DFT results

DFT-r2SCAN predicts that the LaPd2Sb2(102) surface [P4/nmm, #129] has a surface formation energy of 0.9 J m-2.